Simulation summary

PBEsol run on HfSiO₄ in F-43m finished: a-axis lattice constant = 8.216 Å, crystallographic density Dx = 3.240 g/cm³, average nearest-neighbor distance ⟨dNN⟩ = 1.677 Å, shortest interatomic contact = 1.627 Å; vs measured: HfSiO4 (phase not stated): density = 6.97 g/cm³